DFT results

formula  system  method  remark  result
hydroxylated monoclinic ZrO2(-111) with 4.5 bridging OH nm⁻²  reaction O-H* + Ru(EtCp)(dmpd) → O-Ru(EtCp)* + Hdmpd (Ru(EtCp)(dmpd) = (2,4-dimethylpentadienyl)(ethylcyclopentadienyl)ruthenium), 1.33 nm² supercell, gas pressure 10 Pa  transition-state theory on optB88-vdW//r2SCAN+rVV10  r2SCAN+rVV10 missed its lab check on sticking probabilities  kB T² d ln k/dT for the reaction from the adsorbed state at 250 °C 1.34 eV; log k (base 10, k in s⁻¹) for the surface reaction from the adsorbed state at 250 °C 1.3; decadic logarithm of the reverse reaction rate constant, k in s⁻¹, at 250 °C 5.5; log10 of the reaction probability at 250 °C -7.2
a-SiO2 with a surface OH coverage of 4.1 per nm²  (cyclopentadienyl)tris(dimethylamido)hafnium adsorbed on a full inhibitor layer of (dimethylamino)dimethyl(octyl)silane (bound by SiMe2(nOct)(NMe2) + H* → SiC10H23* + C2H7N; 2.8 per nm²), 1.45 nm² supercell, gas pressure 10 Pa  transition-state theory on rev-vdW-DF2//r2SCAN+rVV10  not checked against measurements; one patch of a glass that a learned potential made; the slab has a lower form; with estimated vibrations  log10 of the equilibrium site occupancy (fraction of sites) by the intact molecule at 250 °C, neglecting reactions -6.5